DFT results

compound; system; method; remark; core-level Zr 3d5/2 binding energy (from the vacuum level of the adsorbate-free surface, calibrated to one measured line) [eV]
clean monoclinic ZrO2(-111) surface; "surface Zr atom (bonded to 6 O, and to S of the adsorbate; 1.3 Å below the adsorbate-free surface's top heavy atom) beside reacted H2S (split into SH (on Zr) and H (on O)), adsorption density 0.75 nm⁻²"; HSE06 ΔSCF on r2SCAN+rVV10 geometries; "its lab check passed, but had no case like this; its calibration, in a metal, may not carry over; other products may be lower; less sure for a transition metal in a compound"; 186.57